Crystal  Case  Theory  Remark  e²qQ/h of ²⁷Al [MHz]  net unpaired spin inside the atomic Voronoi polyhedron [electrons]
wurtzite aluminum nitride  $\mathrm{V_{N}}$-$\mathrm{Sc_{Al}}$ complex, charge 0, spin 1/2, about Cs symmetry, nucleus: Al with 4 N at 1.87 to 1.90 Å, 5.35 Å from the atom with the most spin, mean of 2 alike  r²SCAN on HSE06 geometries  -  2.03  0.009
sapphire (aluminum oxide)  $\mathrm{Ge_{Al}}$-$\mathrm{Ca_{Al}}$ complex, charge -1, spin 1/2, about C3 symmetry, nucleus: Al with 6 O at 1.82 to 1.99 Å, 2.83 Å from the atom with the most spin, mean of 3 alike  PBEsol on HSE06 geometries  this charge is never the stable one  3.44  0.000